compound	space group	functional	calculated energy band gap [eV]	expt.
Cs4EuSi2Te6	P1, no. 1	DFT (PBE)	0.43	-
lithium vanadium oxide (Li8V2O9)	P-1, no. 2	DFT (r2SCAN)	3.33	-
SeBr2	Pnn2, no. 34	hybrid DFT (HSE06)	2.09	-
CaZnAl intermetallic	Pnma, no. 62	DFT (r2SCAN)	0.00	-
bismuth aluminum oxide (Bi3AlO6)	R3, no. 146	hybrid DFT (HSE06)	3.17	-
BaSiB2O6	P2_1/c, no. 14	DFT (r2SCAN)	5.85	-
TlBr	P-6m2	hybrid DFT (HSE06)	2.58	TlBr (Pm-3m): band gap 2.7 eV
cobalt sulfide (CoS)	P6_3mc, no. 186	DFT (r2SCAN)	0.54	-